{"compound": "non-crystalline SiO2 bearing 4.1 fluorine atoms per nm²", "system": "etch step (*O)3SiF + HF(g) → (*O)2SiF2 + *OH (HF breaking the Si-O back bond), 1.45 nm² slab cell, reaction at the Si with starting bonds of 1.56 Å to F and 1.61, 1.62 and 1.64 Å to O, of which the 1.64 Å one is cleaved", "method": "transition-state theory on HSE06-D3(BJ)//r2SCAN+rVV10 with a ωB97M-V cluster correction", "remark": "r2SCAN+rVV10 missed its lab check on barriers; one patch of a glass that a learned potential made; one site of one small amorphous model; the surface is metastable, as it has a lower form", "log10 of the rate of crossing the barrier in s⁻¹ (from the gas at 1 Torr, per free site, 25 °C)": -14.7, "log10 of the rate of crossing the barrier in s⁻¹ (from the gas at 1 Torr, per free site, 250 °C)": -7.4, "log10 of the rate of crossing the barrier in s⁻¹ (from the gas at 1 Torr, per free site, 600 °C)": -3.4, "log10 of the rate constant of crossing the barrier in s⁻¹ (from the adsorbed state, 25 °C)": -8.9, "log10 of the rate constant of crossing the barrier in s⁻¹ (from the adsorbed state, 250 °C)": -0.2}
{"compound": "otherwise Cl-covered Ge(001)-2×1", "system": "reaction Si3H8(g) → SiH(SiH3)2* + H* (dissociative adsorption) at the two atoms of one dimer (bare Ge and bare Ge), 2.56 nm² cell", "method": "transition-state theory on HSE06-D3(BJ)//r2SCAN+rVV10", "remark": "r2SCAN+rVV10 missed its lab check on barriers", "log10 of the rate of crossing the barrier in s⁻¹ (from the gas at 1 Torr, per free site, 300 °C)": 4.4, "log10 of the rate of crossing the barrier in s⁻¹ (from the gas at 1 Torr, per free site, 400 °C)": 3.8, "log10 of the rate of crossing the barrier in s⁻¹ (from the gas at 1 Torr, per free site, 500 °C)": 3.4, "log10 of the rate constant of crossing the barrier in s⁻¹ (from the adsorbed state, 300 °C)": 7.9, "log10 of the rate constant of crossing the barrier in s⁻¹ (from the adsorbed state, 400 °C)": 8.6, "log10 of the rate constant of crossing the barrier in s⁻¹ (from the adsorbed state, 500 °C)": 9.2}